rhombohedral neodymium aluminum borate | r²SCAN | electrons per atom (filled shells, O 2p): 5.0 | band centre from the valence band top (filled shells, O 2p): -3.04 eV
monoclinic C6H14N4O8S2 in Cc | r2SCAN+rVV10 | hole mass (along c): 6.3 m_e
tetragonal KCuO in I4/mmm | r²SCAN | formation energy: -1.09 eV per atom
orthorhombic Cs2LiTiCl6 in Immm | r2SCAN+U+rVV10 | field gradient Vzz (Cs): -0.89 ×10²¹ V/m² | field gradient's asymmetry (Cs): 0.46 | quadrupole coupling size (Cs): 0.074 MHz | highest NQR line (Cs): 0.015 MHz | field gradient Vzz (Li): -0.019 ×10²¹ V/m² | field gradient's asymmetry (Li): 0.16
triclinic Ca2TaVO6 in P-1 | r2SCAN+U | elastic constant (C44): 84.8 GPa | elastic constant (C55): 85.1 GPa | elastic constant (C66): 126 GPa | elastic constant (C14): 10.9 GPa | elastic constant (C15): -6.5 GPa | elastic constant (C16): 4.8 GPa
tetragonal HfMo2 in I4/mmm | r²SCAN | quadrupole coupling size (Mo): 1.33 MHz | highest NQR line (Mo): 0.398 MHz
tetragonal TiTa2Nb5 in I4/mmm | r²SCAN | states at the Fermi level: 1.54 per eV per atom
Ag2(SH)Cl in P4mm | r2SCAN+rVV10 | mean Bader basin volume (Ag): 20.1 Å³ | mean Bader basin volume (H): 5.3 Å³ | mean Bader basin volume (S): 19.7 Å³ | mean Bader basin volume (Cl): 25.5 Å³